First-principles data

compound  symmetry  system  method  lowest q = 0 optical phonon frequency ν<sub>opt</sub> (minus sign if imaginary) [cm⁻¹]
BaAgZn<sub>2</sub>  No. 166  -  HSE  44.42
carbon dioxide  No. 136  external pressure of 4 GPa  r²SCAN+rVV10  149.6